CuAu-ordered GaAlAs2 (P-4m2)
functional: GW (G0W0@LDA)
theoretical band gap: 1.3 eV

trigonal SnSiP2 (#156)
functional: DFT-HSE06
theoretical band gap: 1.4 eV

WMoS4, freestanding sheet, -0.5% biaxial strain in its plane
functional: DFT-PBEsol
theoretical band gap: 1.8 eV

tetragonal B12PbSn (#123)
functional: DFT-HSE06
theoretical band gap: 1.3 eV

NaLaZr2O6 (Amm2)
functional: HSEsol
theoretical band gap: 4.9 eV

LiNa3O2 (R-3m)
functional: DFT-HSE06
theoretical band gap: 2.3 eV

GeSiO4 (P21), +1.5% biaxial strain in the (001) plane, other dimensions held
functional: HSE06@PBE
theoretical band gap: 5.9 eV

InGaAs2 (P3m1), +1.5% biaxial strain in the (11-20) plane
functional: PW91
theoretical band gap: 0.0 eV
experiment: Ga0.5In0.5As (alloy, F-43m): band gap = 0.72 eV (polycrystal, 300 K, direct, n = 5e16 to 2.5e18 cm-3, photoconductivity)

tetragonal ScAlN2 (#123), +3% biaxial strain in the (100) plane, other dimensions held
functional: DFT-HSE06
theoretical band gap: 1.8 eV

Ge2S3Se (P3m1)
functional: optB88-vdW
theoretical band gap: 0.0 eV

Y3AlN4 (Cmmm), Immm order with 42% unlike pairs
functional: PBE0@PBE
theoretical band gap: 2.2 eV

GeTiO3 (Pm-3m)
functional: GW (G0W0@LDA)
remark: doubtful: the step to a band edge, which was taken from another method's bands, may not hold here
theoretical band gap: 3.2 eV